Simulation summary

1. free-standing (112) slab of tetragonal (P42/nmc) HfO₂ with 10 cation layers, pristine surface, indexed using lattice parameters 3.6, 3.6 and 5.2 Å: r2SCAN+rVV10 (remark: not checked against measurements; the film left that phase as it relaxed, and what it became depends on the search) average bond length of 2-fold coordinated surface O 2.00 Å, average q_Bader of surface O bound to 2 cations -1.26 e, average bond length of 3-fold coordinated surface O 2.10 Å, average q_Bader of surface O bound to 3 cations -1.31 e